Computed values

Formula, Symmetry, Case, Method, Result
Cd4 Hg1 S4 Se1, R3m, "(11-20)-oriented surface, 8.3-Å-thick slab", r²SCAN+D3(BJ), γ_surf 0.50 J/m2
Ir1 O12 Sc6, R-3, "neutral v_O (3-fold site), 38-site supercell, all Δμ = 0 relative to the elemental phases", DFT (PBEsol), formation enthalpy 2.75 eV
Al9 Cu4 Rh2, R3, -, SOGGA11, formation energy per atom -0.55 eV atom⁻¹
As1 Na1 O4 Zn1, I-4, "(100)-oriented surface, 7.7-Å-thick slab", DFT (r2SCAN), mean nearest-neighbour distance 1.809 Å; film thickness t from the outermost nuclear positions 7.168 Å; shortest interatomic contact 1.648 Å